Simulation summary

trigonal Bi₂O₃ (P3₁21, #152) was studied in r2SCAN, where its formation energy from the elements equals -1.18 eV/atom. Experiment gives Bi2O3 (monoclinic, P21/c) a formation enthalpy of -574 kJ/mol (298 K). monoclinic Ru₂VO₇ (P2₁/c, #14) was studied in r2SCAN+rVV10, where its formation energy from the elements equals -1.61 eV/atom. orthorhombic V₉Fe₄B₂ (Cmmm, #65) was studied in r2SCAN, where its formation energy from the elements equals -0.28 eV/atom. Within r2SCAN+rVV10, tetragonal AgBe₂InTe₄ (I4̄, #82) is found to have a formation energy from the elements of -0.37 eV/atom. hexagonal CaSe (P6₃/mmc, #194) was studied in r2SCAN, where its formation energy from the elements equals -2.18 eV/atom. Experiment gives CaSe (B1, Fm-3m) a formation enthalpy of -368.2 kJ/mol (298.15 K). Within r2SCAN+rVV10, orthorhombic Zn₂SeS (Pca2₁, #29) is found to have a formation energy from the elements of -0.89 eV/atom. ice VIII (H₂O) (I4₁/amd, #141) was studied in r2SCAN0, where its formation energy from the elements equals -1.05 eV/atom. Experimentally, H2O (ice I (hexagonal), P63/mmc) has a formation enthalpy of -292.72 kJ/mol (273 K). Within r2SCAN, orthorhombic Mg₃HfO₅ (Cmcm, #63) is found to have a formation energy from the elements of -3.17 eV/atom.